DFT results

| formula | space group | functional | remark | bulk modulus K [GPa] |
|---|---|---|---|---|
| Sr2RuH6 | Fm-3m, #225 | HSE | - | 53 |
| NbMo8 | I4/mmm, #139 | GGA-PBEsol | - | 269 |
| LiFeHf2O6 | R3 | r²SCAN | - | 146 |
| Cd3HgSSe3 | Amm2 | MACE-MPA-0 (machine-learned potential) | - | 40 |
| ScNiPt3Au | R3m, #160 | GGA-PBEsol | - | 207 |
| Hf3Nb3CoSb2 | P-62m, #189 | MACE-MPA-0 (machine-learned potential) | - | 166 |
| K4AuBr2Cl | P2/m, #10 | DFT-LDA | - | 21 |
| HfZrTi2S8 | C2/m | MACE-MPA-0+D3(BJ) (machine-learned potential) | - | 44 |
| Al4TeS3 | Pm-3m | GGA-PBEsol | - | 74 |
| TiNb2N3 | P-6m2, #187 | PET-MAD-S 1.6 (machine-learned potential) | - | 241 |
| La4PdPt3Si4 | C2, #5 | MACE-MPA-0 (machine-learned potential) | - | 84 |
| BaSrTi2O6 | R3m, #160 | HSE | - | 125 |
| Zr3Rh2PdAl2In | Amm2, #38 | r²SCAN | - | 147 |
| Hf2ZrPt3Al3 | Amm2, #38 | PET-MAD-S 1.6 (machine-learned potential) | doubtful: it relaxed to a cell whose proportions differ from the given one's by over 8% | 159 |
| Cs2BaCd2S4 | C2/m, #12 | r²SCAN | - | 23 |
| V3Rh2Pt3 | Pm, #6 | MACE-MPA-0 (machine-learned potential) | - | 222 |
| BaMgS2 | Pnma, #62 | GGA-PBEsol | - | 32 |
| ZrTi2VN4 | R-3m, #166 | GGA-PBEsol | - | 297 |
| CuInSn | F-43m, #216 | GGA-PBEsol | - | 74 |
| Fe2PtPdNi2 | P4/mmm, #123 | PET-OMat-S (machine-learned potential) | - | 159 |
| NbV5Ni2 | P-4m2, #115 | GGA-PBEsol | - | 212 |
| Ta2CoNi5Al4 | I4/mmm, #139 | GGA-PBEsol | - | 195 |
| W5Ir4Ni | P4/mmm, #123 | GGA-PBEsol | - | 346 |
| V6CrOs3Ru2 | Immm, #71 | r²SCAN | - | 288 |